Calculated properties

Within PBE0-D3(BJ)//ωB97X-D3(BJ), gas-phase formation of the bare Au⁺ ion via e⁻ + Au(OH) → Au⁺ + OH + 2e⁻ (remark: not checked against measurements) is found to have a thermochemical threshold Eth(0 K) of 11.52 eV.
An O atom (bonded to 1 In, 1 Ga and 2 Zn; 3.15 Å from the defect) at an O vacancy holding two H (charge 0; as two H on metals; the missing O was bonded to 1 Ga and 2 Zn; nearest metals Zn at 1.5 Å, Zn at 2.7 Å, Zn at 2.8 Å, Zn at 3.5 Å and Ga at 3.5 Å) in InGaZnO4 in the amorphous phase was studied in r²SCAN (remark: such values missed their lab check; a learned potential made the glass; the structure isn't a minimum in HSE06; includes a lasting rearrangement of the glass), where its ¹⁷O quadrupole coupling constant (C_Q) equals 4.56 MHz and its η (EFG) equals 0.75.
Mg and Zr co-doped wurtzite AlN (8.33% and 8.33% of cation sites, respectively) ((0001) layer biaxially strained by 0%, one quasi-random Al40Mg4Zr4N48 structure, one polar domain) was studied in r²SCAN+rVV10 (remark: not checked against measurements), where its e33 equals 1.92 C/m2, its e31 equals -0.67 C/m2, its e15 equals -0.33 C/m2 and its e31,f piezoelectric coefficient of a substrate-clamped film equals -1.40 C/m2.
The Ti_i defect in β-SiC (+4 charge state, 1 × 10²⁰ defects per cm³, at 300 K within the relaxation time approximation, excluding scattering by free carriers) was studied in PBEsol (partly with r²SCAN force constants) + T-matrix and Boltzmann transport (remark: the same calculation in r2SCAN missed its lab check on dopants that give free carriers; the defect's scattering is probably a little low; may not be converged in the phonon mesh; from a small supercell, whose images affect the defect strongly), where its vibrational frequency below which modes carry 50% of the phonon heat flux equals 2.6 THz and its phonon mean free path (MFP) at which cumulative κ reaches 50% of the total equals 1300 nm.
Within r²SCAN, an O atom (of a hydroxyl; neighbours Ga at 1.94 Å (which has 5 O), In at 2.20 Å (6 O); H at 0.985 Å; 0.99 Å from the defect) at interstitial H (charge -1; as a hydroxyl; nearest metals Ga at 2.5 Å, Ga at 2.6 Å, In at 2.7 Å, In at 2.7 Å and In at 2.8 Å) in amorphous In-Ga-Zn-O (In:Ga:Zn = 2:1:1) (remark: not checked against measurements; a learned potential made the glass; metals trap two of the electrons, and in HSE06 such forms are almost never as stable as charge +1; includes a lasting rearrangement of the glass; without the cell's charged background, about 0.2 eV higher per unit of positive charge; with the core hole its sign may differ) is found to have an initial-state chemical shift of the O 1s binding energy from its mean in the defect-free film of 0.01 eV and an O 1s binding energy shift in the initial-state approximation, relative to the same atom without the defect of 0.17 eV.
Within harmonic transition-state theory on r²SCAN+rVV10//rev-vdW-DF2, the dissociation step AlH(N(CH3)3)(ad) → AlH(ad) + N(CH3)3(ad) on the Ir(111) slab (remark: the same calculation in rev-vdW-DF2 missed its lab check on barriers; a bond is so stretched that an adsorbate may be little more than its pieces; the barrier may be far too high, as the path may not begin at the reactant's lowest pose) is found to have a log10 of the forward rate constant in s⁻¹ at 200 °C of -3.5, a log10 of the forward rate constant in s⁻¹ at 300 °C of -0.5 and a log10 of the forward rate constant in s⁻¹ at 400 °C of 1.6.
Within transition-state theory on HSE06-D3(BJ)//r²SCAN+rVV10, the reaction MoCl5 → MoCl4* + Cl* on OH-covered Cu2O(100) (5.6 bridging OH per nm²), a model for native Cu oxide (A = 1.43 nm², P = 10 Pa) (remark: r2SCAN+rVV10 missed its lab check on sticking probabilities; a lower path may exist; a spin crossing wasn't calculated; an electron probably moves on adsorption; includes a rearrangement of the surface; its electronic state is in doubt; with estimated vibrations) is found to have a base-10 logarithm of the unimolecular rate constant from the adsorbed state in s⁻¹ at 250 °C of 8.4.
Within HSE06, interstitial H near the interface of Al2SiO5 on GaN(0001) (5.1 Å into the GaN from interface 2, the N face, (000-1), of GaN against Al2SiO5, bonded to 1 Ga + 1 N at charge +1, bonded to 3 Ga at charge -1, Fermi level at the VBM of GaN, against H2 molecules) (remark: one site in one model; not checked against measurements) is found to have a defect formation energy in charge state +1 of -0.64 eV, a defect formation energy in charge state 0 of 3.00 eV and a defect formation energy in charge state -1 of 4.90 eV.
Within CCSD(T)//ωB97X-D3(BJ), the gas-phase dissociative ionization e⁻ + W(CO)2(N2) → W(CO)2 + N2⁺ + 2 e⁻ (remark: not checked against measurements; some of this molecule's thresholds have a large triples correction) is found to have a thermochemical threshold Eth(0 K) of 16.88 eV.
HfCl4 adsorbed on α-cristobalite SiO2(101) with 4.9 Si-H per nm² (1.63 nm² cell) was studied in HSE06-D3(BJ)//r²SCAN+rVV10 (remark: not checked against measurements), where its non-dissociative adsorption energy (negative if bound) equals -0.55 eV.
the (21-30)-plane 180° domain wall of wz-BN (kinked IDB*, kink spacing 2½ cells, migrating by kink motion) was studied in r²SCAN (remark: not checked against measurements), where its EDW equals 912.8 mJ/m², its Peierls barrier of the domain wall per unit area equals 629.6 mJ/m² and its change in polarization across the domain wall equals 425.5 μC cm⁻².
the dissociative attachment process e + NH2OH → H⁻ + H2NO in the gas phase (parent molecule: hydroxylamine) was studied in B2GP-PLYP-D3(BJ)//ωB97X-D3(BJ) (remark: not checked against measurements), where its thermochemical threshold Eth(0 K) equals 2.58 eV.
TiBr4 on (131)-oriented C54 TiSi2 with a mixed Si/Ti terminating layer (crystal axes chosen so that a < b < c) was studied in detailed balance with unit sticking on rev-vdW-DF2 (remark: this method missed its lab check on binding energies; some starts fell apart, so it may be short-lived), where its log10 of the thermal desorption rate constant k_des in s⁻¹ at 200 °C equals -19.7, its log10 of the thermal desorption rate constant k_des in s⁻¹ at 300 °C equals -13.3 and its log10 of the thermal desorption rate constant k_des in s⁻¹ at 400 °C equals -8.8.
Within HSE06-D3(BJ)//r²SCAN+rVV10 with a CCSD(T) cluster correction, the etch step (*Si)GeI3 + HF(g) → *SiH + GeI3F(g) (HF breaking the last Ge-Si back bond) on Si(111) capped by a monolayer of H, one on each topmost Si (surface area of 1.15 nm² per cell) (remark: not checked against measurements) is found to have an adsorption energy of the unreacted molecule (negative = exothermic) of -0.19 eV, a net reaction energy including product desorption, relative to the separated reactants of 0.60 eV, a reaction energy before product desorption, relative to the separated reactants of 0.10 eV and an E_des of the gaseous product of 0.50 eV.
the dissociative attachment process e + GeH(OH)2 → H⁻ + Ge(OH)2 in the gas phase was studied in CCSD(T)//ωB97X-D3(BJ) (remark: not checked against measurements), where its thermochemical threshold Eth(0 K) equals 0.34 eV.
Within CCSD(T)//ωB97X-D3(BJ), the gas-phase dissociation Ti(vinyl)Cl3 → TiCl3 + C2H3 (remark: not checked against measurements; some of this molecule's thresholds have a large triples correction) is found to have a BDE(0 K) of 2.72 eV.
Within r²SCAN molecular dynamics, one impact of a neutral 14.3 eV Xe atom on pristine Pt(111) (incidence angle 45° from the surface normal, impact parameters 0.97 and 1.34 Å to two top-layer Pt atoms, slab at 0 K, depth measured from the topmost host atom, positive inward) (remark: one trajectory, not a mean) is found to have a projectile dNN (t = 1.3 fs) of 4.41 Å, a projectile dNN (t = 16.5 fs) of 3.83 Å, a projectile dNN (t = 30.6 fs) of 3.33 Å, a projectile dNN (t = 44.7 fs) of 2.89 Å, a projectile dNN (t = 59 fs) of 2.54 Å and a projectile dNN (t = 73.8 fs) of 2.38 Å.
Within HSE06 on r²SCAN+rVV10 geometries, P42/nmc tetragonal ZrO2 containing 12.5% lanthanum and 12.5% tantalum on the metal sites (fully relaxed, single Zr24La4Ta4O64 SQS) (remark: the same calculation in r2SCAN+rVV10 missed its lab check; the polar phase is strongly distorted) is found to have a total energy relative to the ferroelectric orthorhombic phase (Pca21) of -24.8 meV per formula unit.
Na on Ca's site in CaF2 (Fm-3m) (in its lowest form at each charge) was studied in DD-r²SCAN (remark: the supercell may bias an open shell's anisotropy; not checked against measurements), where its lowest eigenvalue of the elastic dipole tensor in charge state +1, with the Fermi level at the VBM (positive for lattice expansion) equals 1.2 eV, its second-largest principal value of the elastic dipole tensor Pij at q = +1 with the Fermi level at the valence band edge (positive sign for expansion) equals 1.4 eV and its maximum principal elastic dipole, charge +1, EF − E_VBM = 0 (positive for expansion) equals 5.9 eV.
A nearest-neighbor P_Si–V_N pair in β-Si3N4 (charge -1, spin 1/2, on the N site with 3 Si at a mean 1.74 Å, about C1 symmetry, nucleus: Si with 4 N at 1.73 to 1.74 Å, 3.14 Å from the atom with the most spin) was studied in PBEsol on HSE06 geometries (remark: this charge is never the stable one), where its site spin magnetisation (Voronoi-cell integration) equals 0.011 electrons.
rocksalt-structured MgO ((001) epi film fully strained to NbN, SG I4/mmm, pc axes a ≤ b) was studied in PBEsol (remark: the same calculation in PBEsol on the r2SCAN+rVV10 structure missed its lab check), where its a-axis high-frequency permittivity ε∞ equals 3.30, its ε∞ along b equals 3.30 and its optical dielectric constant along the c axis equals 3.15.
Within ωB97M(2)//PBE0-D3(BJ), the gas-phase reaction W(NtBu)2(OtBu)2 → W(NtBu)2(OH)(OtBu) + Me2C=CH2 (remark: not checked against measurements) is found to have a reaction enthalpy change, ΔH_rxn (298 K) of 80.8 kJ mol⁻¹.
Hf0.5Zr0.5O2:Sc (Pca2₁, 12.5% cation-site substitution, 3.12% of O sites vacant for charge balance) (zero external stress, single Hf14Zr14Sc4O62 SQS cell, concerted ferroelectric switching via tetragonal geometry) was studied in HSE06 on r²SCAN+rVV10 geometries, where its calculated Eg (at the transition state) equals 5.46 eV.
Within PW6B95-D3(BJ)//ωB97X-D3(BJ), the formation of OsO3(OH)2 from OsO4 and H2O via gas-phase addition (remark: not checked against measurements) is found to have an enthalpy change from reactants to products at 298 K of 74.0 kJ mol⁻¹.
Within ωB97M-V//ωB97X-D3(BJ), the gas-phase dissociation HfCl3(NHtBu)⁻ → HfCl3 + NHtBu⁻ (remark: not checked against measurements) is found to have an E_diss at 0 K of 4.44 eV.
Within r²SCAN+rVV10, the reaction RuO4 → RuO3* + O* at a full inhibitor layer of 3-hexyne (bound by hexyne → C6H9* + ½ H2; 3.2 per nm²) on pristine Ru(0001) (A = 1.57 nm² per cell) (remark: not checked against measurements) is found to have a reaction energy before product desorption, relative to the separated reactants of -3.90 eV.
Within r²SCAN on HSE06 geometries, a nearest-neighbor V_Zn–H_i pair in zincite (ZnO) (charge 0, spin 1/2, about C1 symmetry, nucleus: O with 4 Zn at 1.95 to 1.99 Å, 3.02 Å from the atom with the most spin) (remark: in a test radical the isotropic part was over 25% off the all-electron value) is found to have a ¹⁷O isotropic hyperfine coupling constant of -4.89 MHz and an electron–nuclear dipolar coupling constant T for ¹⁷O (A∥ = A_iso + 2T) of -7.75 MHz.
A surface Mo atom (bonded to 10 Mo, and to O and C of the adsorbate; level with the adsorbate-free surface's top heavy atom; one of 3 alike) beside intact adsorbed tricarbonyl(1,3-cyclohexadiene)ruthenium on bare Mo(110) surface (adsorbate coverage of 0.89 per nm²) was studied in PBEsol ΔSCF on r²SCAN+rVV10 geometries (remark: its lab check passed, but had no case like this), where its Mo 3d5/2 XPS peak position on a Fermi-referenced binding-energy scale calibrated with one measured line equals 227.85 eV and its Mo 3d5/2 binding energy shift relative to the substrate peak equals -0.05 eV.
H_i at the a-SiO2/a-InGaZnO4 interface (model no. 2) (d = 4.0 Å from interface 2 into a-SiO2, bonding: 1 O (q = +1), 1 Si (q = -1)) was studied in r²SCAN (remark: one site in one model; its depth differs with its charge; the same calculation in HSE06 missed its lab check), where its defect effective U parameter centered on charge state 0 equals -2.97 eV.
Within r²SCAN-D4//PBE0-D3(BJ), gaseous ZrI (remark: spin-orbit coupling is treated only roughly) is found to have an E(BS doublet) − E(quartet) of 26.6 kJ mol⁻¹.
The Mg_i defect in ScAl7N8 (Cm, No. 8) (chemically ordered alloy) was studied in DD-RSH-CAM (remark: this charge state isn't settled), where its nearest-neighbour distance dNN of Mg (neighbour: N), charge +2 equals 2.00 Å, its nearest-neighbour distance dNN of Mg (neighbour: N), charge +1 equals 2.03 Å, its nearest-neighbour distance dNN of Mg (neighbour: N), charge 0 equals 2.00 Å, its nearest-neighbour distance dNN of Mg (neighbour: N), charge -1 equals 1.98 Å and its nearest-neighbour distance dNN of Mg (neighbour: N), charge -2 equals 1.97 Å.
Within r²SCAN, an O atom (bonded to 4 In; 3.10 Å from the defect) at interstitial H (charge -1; as a hydroxyl; nearest metals Zn at 2.3 Å, Zn at 2.5 Å, Zn at 2.7 Å, In at 2.7 Å and In at 2.8 Å) in amorphous In-Ga-Zn oxide (In:Ga:Zn = 4:2:3) (remark: not checked against measurements; a learned potential made the glass; it may ionize in a larger cell; metals trap two of the electrons, and in HSE06 such forms are almost never as stable as charge +1; without the cell's charged background, about 0.2 eV higher per unit of positive charge; with the core hole its sign may differ) is found to have an initial-state chemical shift of the O 1s binding energy from its mean in the defect-free film of 0.30 eV and an O 1s binding energy shift in the initial-state approximation, relative to the same atom without the defect of 0.04 eV.